Calculated properties

Crystal, Space group, Case, Functional, Result
Rb2CuCl4, Cmce, -1% biaxial strain in the (001) plane, PBEsol, longest Rb–X distance (X = first-shell neighbor) 3.529 angstrom; out-of-plane strain ε⊥ for the (001) orientation 0.745 %
NaRb3H4, Pmmm, -0.5% uniaxial strain along [010], PBE, longest Rb–X distance (X = first-shell neighbor) 3.096 angstrom; average lateral strain 0.084 %
CsRb3Se6, Cm, -4.5% biaxial strain in the (001) plane, PBEsol, longest Rb–X distance (X = first-shell neighbor) 4.187 angstrom; out-of-plane strain ε⊥ for the (001) orientation 5.311 %
Cs3RbCl4, "Cmmm, No. 65", -1% (001) biaxial strain, PBE, longest Rb–X distance (X = first-shell neighbor) 3.526 angstrom; out-of-plane strain ε⊥ for the (001) orientation 0.341 %